DFT results

| compound | symmetry | method | calculated band gap [eV] |
|---|---|---|---|
| Nb$_{2}$WSi$_{6}$ | C222 | r2SCAN+SOC | 0.00 |